Computed values

With ωB97M-V/C-PCM//B3LYP-D4, we obtain for the aqueous cleavage of the Si-N bond of Si(OSiH3)2(OH)-NHSiH3 (a cluster model of silicon oxynitride) by water (3 further explicit waters, in pure water, associative path) (remark: this method missed its lab check; in ωB97M-V/SMD it lies below a neighboring minimum, so is no barrier from that side) a ΔG of TS2 vs. separated reactants (H transfer, 25 °C) of 85.5 kJ mol⁻¹, a Gibbs free energy of TS3 (H transfer) relative to the separated reactants at 25 °C of 85.3 kJ mol⁻¹ and a G_rel of the 4th TS (Si–N bond-breaking step, 25 °C, separated reactants as reference) of 24.0 kJ mol⁻¹.
Calculations on a Zn atom (bonded to 5 O; 2.79 Å from the defect) at interstitial H (charge -1; as a hydroxyl; nearest metals In at 2.6 Å, Zn at 2.7 Å, In at 2.7 Å, In at 2.7 Å and Zn at 2.8 Å) in a-InZnO (In:Zn = 2:1) with r²SCAN (remark: such values missed their lab check; a learned potential made the glass; it may ionize in a larger cell; metals trap two of the electrons, and in HSE06 such forms are almost never as stable as charge +1) yield a ⁶⁷Zn quadrupole coupling C_Q (eQV_zz/h) of 4.5 MHz and an electric field gradient asymmetry parameter of 0.73.